1. rhombohedral ZrSiC₂ (R3m), aluminum on the silicon site (AlSi), substitution level 1/7: LDA calculated widest gap near the Fermi level 0.980 eV, calculated gap between filled and empty levels 0.000 eV